DFT results

V_O defect in amorphous Ga-Zn oxide, Ga/Zn = 1/1, model 3 (162 atoms/cell) by HISS + transition-state theory with r2SCAN prefactors (remark: a learned potential made the glass; not checked against measurements) → log10 of the defect's diffusivity in cm²/s (charge +2, at 100 °C) -23.3, log10 of the defect's diffusivity in cm²/s (charge +2, at 200 °C) -18.2, log10 of the defect's diffusivity in cm²/s (charge +2, at 300 °C) -14.9, log10 of the defect's diffusivity in cm²/s (charge +2, at 400 °C) -12.7
CaCu2Ge2 (I4/mmm, no. 139) by GGA-PBEsol (remark: not checked against measurements) → squared Drude plasma energy (along a) 29.6 eV², squared Drude plasma energy (along c) 49.9 eV²
C (Fd-3m), interstitial F by r²SCAN → distance from the F atom to its nearest neighbour, C (charge 0) 1.30 Å, distance from the F atom to its nearest neighbour, C (charge -1) 1.29 Å
zircon-type HfSiO4, gallium replacing silicon (GaSi) by r2SCAN with HSE06 band edges (remark: a charge may not be stable; the carriers may be the host's own; a further charge may be stable; this method missed its lab check) → lowest stable charge -3 e